Simulation summary

* W$_2$O$_2$Cl$_5$F (C2/m, No. 12): r²SCAN+rVV10 electronic density of states near the Fermi level (within about 0.4 eV) 0.617 states/eV per atom, ω$_{max}$(Γ) of the simulation cell 824.8 cm⁻¹
* CrPdFe$_2$Ni$_2$ (Imm2, No. 44): r2SCAN (remark: not the ground state; doubtful: two programs disagree under PBEsol) electronic density of states near the Fermi level (within about 0.4 eV) 0.827 states/eV per atom, near-E$_F$ spin polarization -13.82 %, maximum local spin moment 3.432 μB, mixing enthalpy with respect to F-43m CrPdNi$_4$ and F-43m CrPdFe$_4$ -75.46 meV atom⁻¹
* TiTa$_5$C$_6$ (P-3m1, No. 164): r²SCAN-L electronic density of states near the Fermi level (within about 0.4 eV) 0.312 states/eV per atom
* ordered Ba$_{0.5}$Sr$_{0.5}$InN (Imma, No. 74): HSE06 electronic density of states near the Fermi level (within about 0.4 eV) 0.156 states/eV per atom, mixing enthalpy with respect to P4/nmm SrInN and P4/nmm BaInN 18.18 meV atom⁻¹
* HfFe$_2$Pd$_9$ (P-3m1, No. 164): optPBE-vdW (remark: not the ground state) electronic density of states near the Fermi level (within about 0.4 eV) 0.922 states/eV per atom, near-E$_F$ spin polarization -41.50 %, maximum local spin moment 3.309 μB, mixing enthalpy with respect to Pm-3m FePd$_3$ and Pm-3m HfPd$_3$ 8.592 meV atom⁻¹
* Cr3Si-type Nb$_3$Rh: HSE06 electronic density of states near the Fermi level (within about 0.4 eV) 0.500 states/eV per atom
* TiTaGe$_2$As$_2$ (P4mm, No. 99): TM electronic density of states near the Fermi level (within about 0.4 eV) 0.277 states/eV per atom
* Fe2CuPt (P4/mmm): r²SCAN+rVV10 electronic density of states near the Fermi level (within about 0.4 eV) 0.513 states/eV per atom, near-E$_F$ spin polarization -59.30 %, maximum local spin moment 3.110 μB